Simulation summary

* tetragonal Y2Pd2In (space group #127), cadmium dopant on a palladium site (CdPd), on 1 of 12 sublattice sites: HSE06 hybrid DFT mean density of states in a window of roughly ±0.4 eV centred on E_F 0.465 states/eV per atom